1. H-terminated 4H-SiC(000-1) (one H per top C) with 1.0 H per nm² replaced by Cl, surface area of 0.98 nm² per cell: r2SCAN+rVV10 (remark: from a provisional projection; on the hexagonally stacked one of this polytype's two terraces) Cl-C ICOHP (avg.), added Cl attached to 1 C -6.92 eV, average Cl–C ICOBI of added Cl atoms coordinated to 1 C 0.91